First-principles data

We ran GGA-PBEsol on CuTb2KS4 in Cmcm and found that its lowest PBEsol frequency among zone-center optical phonons and cell-doubling modes is 25 cm-1.